We ran DFT (LDA) on a neutral missing Mg atom in trigonal MgAl₂SiO₆ (P3̄m1, trigonal) (40-atom cell) and found that its net spin moment of the cell is 2 μB and its largest spin moment on one atom is 0.198 μB.
When the (100) surface of IrCu2Al3 (Cmmm) (4.2 Å film) is calculated with DFT-r2SCAN (remark: doubtful: it includes the strain energy of another functional's geometry), the surface energy is 1.4 J/m².